DFT results

We ran PBEsol on Zr substituting for Nb (ZrNb) in tetragonal ordered Ta₀.₅Nb₀.₅Al₃ (space group P4/mmm, #123) (site fraction 1/4) and found that its lattice constant a is 3.835 Å, its lattice constant c is 8.579 Å, its mean distance from the doped site to its 12 nearest neighbours is 2.846 Å and its change in volume per atom is 1.209 %.

When a (001)-oriented surface of monoclinic BaNi₂As₂ (space group C2/m, #12) (film thickness 11.7 Å) is calculated with PBEsol, the surface energy is 0.75 J/m2.

We ran PBEsol on neutral interstitial Li (Liᵢ) in ilmenite-type LiTaO₃ (space group R3̄, #148) (40-atom supercell, referenced to the pure elements) (remark: doubtful: it includes the strain energy of another functional's geometry) and found that its formation energy is -0.01 eV.

We ran PBEsol on orthorhombic ordered In₀.₈Ga₀.₂As (space group Imm2, #44) and found that its formation energy is -0.22 eV/atom.

We ran PBE on P substituting for S (PS) in lautite (CuAsS) (site fraction 1/8) and found that its density of states within about 0.4 eV of the Fermi level is 0.166 states/eV per atom.

When a neutral Au-on-Ni antisite (AuNi) (next to 1 Au, 3 Cu, 6 Ni and 4 Sn) in rhombohedral Ni₄AuCuSn₂ (space group R3̄m, #166) (32-atom supercell, referenced to the pure elements) is calculated with r²SCAN, the formation energy is 0.74 eV.

We ran r²SCAN on monoclinic HfZrTi₂Ge₄Si₄ (space group C2, #5) and found that its mean distance from Hf to its 10 nearest neighbours is 2.795 Å and its mean distance from Zr to its 10 nearest neighbours is 2.809 Å.

When a (110)-oriented surface of tetragonal CrAu₄ (space group I4/m, #87) (film thickness 13.8 Å) is calculated with PBE, the magnetic moment is 0.81 μB/atom.